Computed values

| Compound | Symmetry | System | Method | Result | measured |
|---|---|---|---|---|---|
| YGa2AlN4 | No. 10 | on the lattice of YSc2AlN4 | r2SCAN+rVV10 | polycrystalline shear modulus in the Voigt-Reuss-Hill approximation 59.69 GPa; E_Hill 154.6 GPa; Poisson's ratio (Voigt–Reuss–Hill average) 0.295; speed of sound (longitudinal, polycrystalline) 6.058 km/s; vt (polycrystal) 3.267 km/s | - |
| D022 tantalum trialuminide | - | - | DFT-r2SCAN | formation energy -0.37 eV per atom | formation enthalpy -95.3 kJ/mol (298 K, Knudsen effusion mass spectrometry) |
| Ta4ZrN5 | P-6m2 | - | DFT-PBEsol | formation energy -1.40 eV per atom | - |
| ordered Ga0.5Al0.5Sb | No. 156 | +1.5% uniaxial strain along [11-20], other dimensions held | PBE+D3 | theoretical minimum direct band gap 0.298 eV | - |